Crystal	System	Theory	Remark	Result
clean Al(111)	surface Al atom (bonded to 7 Al, and to O of the adsorbate; 0.3 Å above the adsorbate-free surface's top heavy atom) beside intact adsorbed RuO4, surface concentration Γ = 0.91 nm⁻²	r²SCAN ΔSCF on r²SCAN+rVV10 geometries	its lab check passed, but had no case like this; at best metastable, as a reacted form is lower	BE(Al 2p3/2) relative to the Fermi edge with single-line experimental calibration 72.73 eV; Al 2p3/2 CLS relative to the substrate component 0.08 eV; ΔBE_initial(Al 2p3/2) vs. substrate peak -0.13 eV; core-hole screening contribution to the Al 2p3/2 BE shift relative to the substrate signal 0.21 eV
CH3_ad on the Si termination of tetragonal MoSi2(112) already bearing Cl adatoms at an areal density of 8.1 nm⁻²	cell cross-section 1.24 nm^2	optB88-vdW//rev-vdW-DF2	the same calculation in rev-vdW-DF2 missed its lab check on clean surfaces; the surface itself rearranges; the layer rearranges into a higher form than its reference, and a lower one may exist; the layer has a lower arrangement that the search missed; may include a further rebuilding of the surface	adsorption energy E_ads (negative = bound) -1.96 eV; change in adsorption energy relative to the clean surface (positive = weaker binding) 0.86 eV